We ran LAK on r2SCAN geometries on an In atom (neighbours O at 2.06, 2.08, 2.16, 2.16 and 2.23 Å; nearest metal In at 3.21 Å; 4.41 Å from the defect) at an O vacancy (charge +1; the missing O was bonded to 1 In and 2 Zn; nearest metals Zn at 2.0 Å, In at 2.2 Å, Zn at 2.9 Å, Ga at 3.1 Å and Ga at 3.3 Å) in amorphous InGaZnO4 of low density (5.24 g/cm³) (remark: a learned potential made the glass; it may ionize in a larger cell; this form is never the stable one in HSE06) and found that its s-orbital spin population in the atom's PAW sphere is 0.007 electrons, its α minus β p-electron population in the atom's PAW sphere is 0.000 electrons and its n_d↑ − n_d↓ in the atom's PAW sphere is 0.000 electrons.